We ran rev-vdW-DF2 on an adsorbed Cl atom on the Si-terminated Mo3Si(110) surface precovered with 5.9 O atoms/nm² (surface cell area 1.35 nm²) and found that its shortest bond from adsorbate Cl to surface Si is 2.10 Å.
When atomic Cl on mixed-terminated (Ni/Si) NiSi(111) precovered with 8.6 CO species per nm² (surface cell area 1.16 nm²) is calculated with rev-vdW-DF2 (remark: the surface itself rearranges; the layer rearranges into a higher form than its reference, and a lower one may exist), the shortest bond from adsorbate Cl to surface Si is 2.10 Å.
When atomic Cl adsorbed on Si-terminated CoSi2(111) precovered with 4.0 (Cp) per nm² (1.49 nm² cell) is calculated with rev-vdW-DF2 (remark: the surface itself rearranges; the layer rearranges into a lower form than its reference), the shortest bond from adsorbate Cl to surface Si is 2.16 Å.